Calculated properties

transition-state theory on rev-vdW-DF2//r2SCAN+rVV10 gives MoO2Cl2 adsorbed on a full inhibitor layer of benzotriazole (bound by benzotriazole + NH2* → C6H4N3* + NH3; 3.4 per nm²), less one molecule per cell, on amorphous Si3N4 with 4.3 NH2 and 4.3 NH per nm² (1.16 nm² cell) (remark: not checked against measurements; one patch of a glass that a learned potential made; the slab has a lower form; with estimated vibrations) an Arrhenius parameter E_a of molecular desorption at 400 °C of 0.86 eV, a log10[k_des,mol (s⁻¹)] at 250 °C of 8.9, a log10[k_des,mol (s⁻¹)] at 400 °C of 10.8 and a log10[k_des,mol (s⁻¹)] at 550 °C of 12.0. transition-state theory on rev-vdW-DF2//r2SCAN+rVV10 gives HfCl4 adsorbed on a full inhibitor layer of 1,2,4-triazole (bound by triazole + OH* → C2H2N3* + H2O; 3.4 per nm²), less one molecule per cell, on amorphous SiO2 with 4.1 OH per nm² (1.45 nm² cell) (remark: not checked against measurements; one patch of a glass that a learned potential made; the slab has a lower form; with estimated vibrations) an Arrhenius parameter E_a of molecular desorption at 250 °C of 1.44 eV, a log10[k_des,mol (s⁻¹)] at 150 °C of 1.4, a log10[k_des,mol (s⁻¹)] at 250 °C of 4.7 and a log10[k_des,mol (s⁻¹)] at 350 °C of 7.0. transition-state theory on rev-vdW-DF2//r2SCAN+rVV10 predicts that bis(cyclopentadienyl)dimethylhafnium adsorbed on a full inhibitor layer of acetylacetone (enol) (bound by Hacac → C5H7O2* + ½ H2; 2.7 per nm²), less one molecule per cell, on pristine W(110) (1.48 nm² surface unit cell) (remark: not checked against measurements; with estimated vibrations) has an Arrhenius parameter E_a of molecular desorption at 250 °C of 1.74 eV, a log10[k_des,mol (s⁻¹)] at 150 °C of -0.4, a log10[k_des,mol (s⁻¹)] at 250 °C of 3.6 and a log10[k_des,mol (s⁻¹)] at 350 °C of 6.2.